Calculated properties

When the (110) surface plane of B2 PtAl (4.3 Å slab) is calculated with DFT-LDA, the surface energy is 1.59 J/m². When the (11-20) surface plane of In5NAs4 (R3m, no. 160) (4.2 Å slab) is calculated with DFT (PBE), the mean distance to the nearest neighbour is 2.465 Å, the distance between the film's outermost nuclei is 2.936 Å and the shortest distance between two atoms is 2.099 Å. We ran r2SCAN meta-GGA on a neutral Li interstitial in MnZnAl4Te8 (P1) (28-atom cell) and found that its net spin moment of the cell is 9 μB and its largest spin moment on one atom is 4.101 μB. We ran optB88-vdW on WTaSe3Te (P3m1) (remark: doubtful) and found that its density of states within about 0.4 eV of the Fermi level is 0.417 states/eV per atom. When the (100) surface plane of ZnO (P4_2/mnm, no. 136) (11.1 Å slab) is calculated with DFT (PBE), the electron affinity is 4.45 eV. In experiments on ZnO (phase not stated), the electron affinity is 4.1 eV (from conduction band level relative to vacuum). When the (11-20) surface of InGaSb2 (P3m1) (8.9 Å film) is calculated with DFT (PBE), the electron affinity is 3.77 eV. We ran DFT (PBEsol) on the (100) surface plane of Cd3SSe2 (Imm2, no. 44) (4.3 Å slab) and found that its electron affinity is 3.70 eV. We ran DFT (PBEsol) on the (10-10) surface of wurtzite GaAs (P63mc) (10.4 Å film) and found that its surface energy is 0.59 J/m². In the lab, GaAs (F-43m) shows a surface energy of 0.76 J/m² ((110) face, fracture surface energy). When a two-dimensional (2D) nanosheet of InGaSe2 (C2/m, no. 12) (4L) is calculated with HSE06@PBE, the calculated smallest direct gap is 1.519 eV. When YCBr (C2/m, no. 12) is calculated with PBE+D3(BJ), the mean spacing of the layers is 9.788 Å. We ran MACE-MPA-0+D3(BJ) (machine-learned potential) on B4P3N (P-43m) and found that its bulk modulus is 149 GPa. We ran DFT-LDA on the Ga_In⁰ defect in InGaSeTe (P-6m2, no. 187) (relative to the pure elements, supercell of 32 atoms) (remark: doubtful: it includes the strain energy of another functional's geometry) and found that its defect formation energy is -0.09 eV.